First-principles data

Crystal	Space group	System	Method	Remark	Calculated band gap [eV]
Ir2Rh	P-3m1	(0001) surface, 19.8 Å film	TM	-	0.0
MnPt3Sb8	R-3	-	DFT-HSE06	not the ground state	0.0
In6P4SbAs	C222	-	evGW0@r2SCAN	-	0.7
ZrNb2N	No. 129	(100)-oriented surface, film thickness 9.8 Å	r2SCAN+SOC	-	0.0